We ran PBEsol ΔSCF on r²SCAN+rVV10 geometries on a Cl atom (bonded to B; one of 2 alike) of intact adsorbed BCl3 on fluorinated monoclinic HfO2(001), with 7.6 bridging F per nm² (coverage 0.95 per nm²) (remark: not checked against measurements; one of several forms of this termination; the surface is metastable, as it has a lower form; partly dissociated, with a bond stretched by over 18%) and found that its core-level Cl 2p3/2 binding-energy shift (relative to Cl bonded to B in gaseous BCl3) is -2.56 eV.